## MoN (P63/mmc)
DFT (PBEsol) results
density of states within about 0.4 eV of the Fermi level: 0.403 states/eV per atom

## CaAl2Ge2 (P-3m1)
DFT-LDA results
density of states within about 0.4 eV of the Fermi level: 0.128 states/eV per atom

## HfTiGeSi3 (C2), neutral B interstitial, 36-atom cell
r²SCAN+SOC results
density of states within about 0.4 eV of the Fermi level: 0.273 states/eV per atom

## Zr2SSe2Te (P3m1), Bi substituting for Te (site 2 of 2), 1 in 8
DFT (r2SCAN) results
density of states within about 0.4 eV of the Fermi level: 0.355 states/eV per atom

## Cu3Au-type Au3Pd
r²SCAN+rVV10 results
remark: doubtful
density of states within about 0.4 eV of the Fermi level: 0.304 states/eV per atom

## InAl (P4/mmm)
PBE+D3(BJ) results
density of states within about 0.4 eV of the Fermi level: 0.430 states/eV per atom
Drude plasma energy (mean over directions): 11.88 eV
Drude plasma energy (in the basal plane): 11.44 eV
Drude plasma energy (along c): 12.72 eV
resistivity times mean free path, ρλ (mean over directions): 5.699 10⁻¹⁶ Ω m²
resistivity times mean free path, ρλ (in the basal plane): 6.076 10⁻¹⁶ Ω m²

## Bi2CuZr6 (P-62m), Hf substitutional on Zr (11-fold site), with 16.7% hafnium
optB86b-vdW results
density of states within about 0.4 eV of the Fermi level: 0.800 states/eV per atom

## Na2NBr (P-6m2)
DFT (r2SCAN) results
density of states within about 0.4 eV of the Fermi level: 0.335 states/eV per atom

## Pd3PtGe2Si2 (Cm)
DFT (r2SCAN) results
density of states within about 0.4 eV of the Fermi level: 0.244 states/eV per atom

## SnSi3CGe3 (P3m1), neutral C-on-Si antisite (site 1 of 3), 32-atom cell
DFT (PBEsol) results
density of states within about 0.4 eV of the Fermi level: 0.096 states/eV per atom

## TiSe2, Sb substitutional on Ti in a sheet, 8.33% Sb-doped, at an in-plane biaxial strain of +3%
WC results
density of states within about 0.4 eV of the Fermi level: 0.257 states/eV per atom

## TaNbN2 (P-6m2)
AM05 results
density of states within about 0.4 eV of the Fermi level: 0.191 states/eV per atom